DFT results

## F in P63/m, at 4 GPa
rSCAN results
calculated band gap: 3.80 eV

## ZrRuZnIn in F-43m
hybrid DFT (HSE06) results
calculated band gap: 0.00 eV